According to r²SCAN, Bi8In3Nb4WO28 (P1) has a mass density of 7.97 g/cm³, an energy relative to competing phases of 87 meV per atom and a cohesive energy of 5.09 eV/atom.
At the r²SCAN level, YNi4P2 (P42/mnm) shows a mass density of 7.18 g/cm³, an energy relative to competing phases of 9 meV per atom, a cohesive energy of 5.06 eV/atom and a N(E_F) of 0.72 per eV per atom.